Calculated properties

ωB97M-V//ωB97X-D3(BJ) run on gas-phase bond fission of TiClBr yielding TiCl + Br (remark: not checked against measurements) finished: bond dissociation energy at 0 K = 4.29 eV
ωB97M-V//ωB97X-D3(BJ) run on gas-phase dissociation GeF4(NHMe2) → GeF4 + HNMe2 (remark: not checked against measurements) finished: bond dissociation energy at 0 K = 0.99 eV
ωB97M-V//ωB97X-D3(BJ) run on gas-phase dissociation MoOCl(OtBu) → MoOCl + OtBu (remark: not checked against measurements) finished: bond dissociation energy at 0 K = 4.24 eV
B2GP-PLYP-D3(BJ)//ωB97X-D3(BJ) run on gas-phase dissociation Ta(NtBu)H2 → TaH2 + NtBu (remark: not checked against measurements; a ground state's spin is unsure) finished: bond dissociation energy at 0 K = 6.76 eV
PBE0-D3(BJ)//ωB97X-D3(BJ) run on gas-phase dissociation Zr(MeCp)2Me → Zr(MeCp)2 + CH3 (remark: not checked against measurements) finished: bond dissociation energy at 0 K = 2.86 eV
ωB97M-V//ωB97X-D3(BJ) run on gas-phase dissociation GaMe3(PH3) → GaMe3 + PH3 (remark: not checked against measurements) finished: bond dissociation energy at 0 K = 0.25 eV
B2GP-PLYP-D3(BJ)//ωB97X-D3(BJ) run on the gas-phase dissociation TiCpF2 → TiF2 + Cp (remark: not checked against measurements) finished: bond dissociation energy at 0 K = 4.21 eV
B2GP-PLYP-D3(BJ)//ωB97X-D3(BJ) run on gas-phase dissociation ZrF2(NMe2)2 → ZrF2(NMe2) + NMe2 (remark: not checked against measurements) finished: bond dissociation energy at 0 K = 3.84 eV
B2GP-PLYP-D3(BJ)//ωB97X-D3(BJ) run on gas-phase dissociation HfCl4(NHMe2) → HfCl3(NHMe2) + Cl (remark: not checked against measurements) finished: bond dissociation energy at 0 K = 5.18 eV
B2GP-PLYP-D3(BJ)//ωB97X-D3(BJ) run on gas-phase dissociation AlBr3(NCMe) → AlBr2(NCMe) + Br, NCMe: acetonitrile (remark: not checked against measurements) finished: bond dissociation energy at 0 K = 4.53 eV
ωB97M-V//ωB97X-D3(BJ) run on gas-phase dissociation GaMe2(NSi2H6) → GaMe2 + NSi2H6 (remark: not checked against measurements) finished: bond dissociation energy at 0 K = 4.29 eV
r2SCAN-D4//ωB97X-D3(BJ) run on cleavage of the Ir(CO)(NO)–CO bond in gas-phase Ir(CO)2(NO) (remark: not checked against measurements) finished: bond dissociation energy at 0 K = 1.82 eV
PBE0-D3(BJ)//ωB97X-D3(BJ) run on gas-phase dissociation ZnEt(SMe) → Zn(SMe) + C2H5 (remark: not checked against measurements) finished: bond dissociation energy at 0 K = 2.69 eV
B2GP-PLYP-D3(BJ)//ωB97X-D3(BJ) run on gas-phase bond fission of AlOBr yielding AlO + Br (remark: not checked against measurements) finished: bond dissociation energy at 0 K = 3.87 eV
ωB97M-V//ωB97X-D3(BJ) run on gas-phase bond fission of SiFI3 yielding SiFI2 + I (remark: not checked against measurements) finished: bond dissociation energy at 0 K = 2.97 eV
B2GP-PLYP-D3(BJ)//ωB97X-D3(BJ) run on the gas-phase dissociation AlH3(C2H4) → AlH3 + C2H4 (remark: not checked against measurements) finished: bond dissociation energy at 0 K = 0.40 eV
PBE0-D3(BJ)//ωB97X-D3(BJ) run on gas-phase dissociation MoCp(allyl) → Mo(allyl) + Cp (remark: not checked against measurements; a ground state's spin is unsure) finished: bond dissociation energy at 0 K = 4.10 eV
ωB97M-V//ωB97X-D3(BJ) run on the gas-phase dissociation EtC≡CEt → CH3CH2CCCH2 + CH3, parent molecule: 3-hexyne (remark: not checked against measurements) finished: bond dissociation energy at 0 K = 3.27 eV
r2SCAN-D4//ωB97X-D3(BJ) run on gas-phase dissociation CH2=CMeCOOMe → CH3C(CH2)CO2 + CH3, parent molecule: methyl methacrylate (remark: not checked against measurements) finished: bond dissociation energy at 0 K = 3.18 eV
CCSD(T)//ωB97X-D3(BJ) run on the gas-phase dissociation SiCl2(NCO) → SiCl(NCO) + Cl (remark: not checked against measurements) finished: bond dissociation energy at 0 K = 2.82 eV
r2SCAN-D4//ωB97X-D3(BJ) run on the gas-phase dissociation RuCl2(CO)3 → RuCl2(CO)2 + CO (remark: not checked against measurements) finished: bond dissociation energy at 0 K = 1.47 eV
ωB97M-V//ωB97X-D3(BJ) run on gas-phase bond fission of NiFCl yielding NiF + Cl (remark: not checked against measurements) finished: bond dissociation energy at 0 K = 4.13 eV
CCSD(T)//ωB97X-D3(BJ) run on gas-phase bond fission of (CH2SiH3)2 yielding SiH3CH2CH2SiH2 + H, parent molecule: 1,4-disilabutane (remark: not checked against measurements) finished: bond dissociation energy at 0 K = 3.92 eV
CCSD(T)//ωB97X-D3(BJ) run on gas-phase bond fission of BClBr yielding BCl + Br (remark: not checked against measurements) finished: bond dissociation energy at 0 K = 2.51 eV
r2SCAN-D4//ωB97X-D3(BJ) run on gas-phase dissociation Mg(NMe2)2 → Mg(NMe2) + NMe2 (remark: not checked against measurements) finished: bond dissociation energy at 0 K = 2.54 eV
r2SCAN-D4//ωB97X-D3(BJ) run on gas-phase dissociation GaCl(NMe3) → Ga(NMe3) + Cl (remark: not checked against measurements) finished: bond dissociation energy at 0 K = 4.83 eV
B2GP-PLYP-D3(BJ)//ωB97X-D3(BJ) run on gas-phase dissociation C6F5 → C6F4 (SMILES Fc1c#cc(F)c(F)c1F) + F, parent molecule: pentafluorophenyl radical (remark: not checked against measurements) finished: bond dissociation energy at 0 K = 3.71 eV
ωB97M-V//ωB97X-D3(BJ) run on the gas-phase dissociation ZnFI → ZnF + I (remark: not checked against measurements) finished: bond dissociation energy at 0 K = 3.19 eV
r2SCAN-D4//ωB97X-D3(BJ) run on gas-phase dissociation Hf(CH2Ph)Cl3 → Hf(CH2Ph)Cl2 + Cl (remark: not checked against measurements) finished: bond dissociation energy at 0 K = 5.03 eV
B2GP-PLYP-D3(BJ)//ωB97X-D3(BJ) run on gas-phase dissociation RuCp(SiH3)(CO)2 → RuCp(CO)2 + SiH3 (remark: not checked against measurements) finished: bond dissociation energy at 0 K = 3.35 eV
ωB97M-V//ωB97X-D3(BJ) run on the gas-phase dissociation BO(OH) → B(OH) + O (remark: not checked against measurements) finished: bond dissociation energy at 0 K = 7.63 eV
ωB97M-V//ωB97X-D3(BJ) run on gas-phase dissociation SnMe2(NH2) → SnMe(NH2) + CH3 (remark: not checked against measurements) finished: bond dissociation energy at 0 K = 1.23 eV